{"compound": "Na3Cd2OsO6", "space_group": "C2/m", "method": "DFT (r2SCAN)", "density of states effective mass for electrons [m_e]": 5.6, "effective density of states in the conduction band at 300 K [per cm³]": 3.3e+20, "separation between the lowest conduction band and the next one of the same spin [eV]": 0.16, "hole eff. mass [m_e]": 3.6, "hole DOS effective mass [m_e]": 7.5, "valence band effective density of states Nv at 300 K [per cm³]": 5.2e+20}
{"compound": "Ca2Co12P7", "space_group": "P-6", "method": "DFT (r2SCAN)", "D(EF) [per eV per atom]": 0.23}